Computed values

r2SCAN meta-GGA predicts that ZnMgSe2 (1 1 0) (space group P4/mmm) (8.2 Å thick) (remark: doubtful: it includes the strain energy of another functional's geometry) has a surface energy σ of 0.37 J/m^2. DFT (PBEsol) predicts that the (11-20) surface of Pb5SSe2Te2 (space group R3m) (4.4 Å film) has a surface energy σ of 0.26 J/m^2. r2SCAN meta-GGA gives the (1 1 1) face of Co (cobalt metal) (space group Fm-3m) (15.9 Å thick) (remark: doubtful: it includes the strain energy of another functional's geometry) a surface energy σ of 2.82 J/m^2. Experiment gives Co (Fm-3m) a mean surface energy of 1.95 J/m² (solid-vapour, near melting point). PET-MAD-S 1.6 (machine-learned potential) predicts that InSc3N4 (11-20) (space group R-3m) (6.4 Å thick) has a surface energy σ of 2.47 J/m^2. WC gives the (100) surface of C54 TiGe2 (space group Fddd) (3.8 Å film) (remark: doubtful: it includes the strain energy of another functional's geometry) a surface energy σ of 1.57 J/m^2. PET-OMat-S (machine-learned potential) predicts that MoWNb (0 1 0) (space group Fmm2) (9.0 Å thick) has a surface energy σ of 2.73 J/m^2. MACE-MPA-0 (machine-learned potential) gives MoGeSi (1 1 0) (space group I4mm) (11.6 Å thick) a surface energy σ of 1.53 J/m^2. DFT-LDA gives the (0 0 1) face of cuprostibite (dicopper antimonide) (18.4 Å thick) (remark: doubtful: it includes the strain energy of another functional's geometry) a surface energy σ of 0.72 J/m^2.